Pd4Te (Fdd2), (331) surface by r²SCAN → surface energy per unit area 1.04 J m-2
LaSrCl5 (C2/c), (11-1)-oriented surface by r²SCAN → surface energy per unit area 0.26 J m-2
ThCr2Si2-type Co2SmSi2, (116)-oriented surface, NSP calculation by PBEsol → surface energy per unit area 2.04 J m-2
rhombohedral GST-124, (0001)-oriented surface by r2SCAN+D4 → surface energy per unit area 0.13 J m-2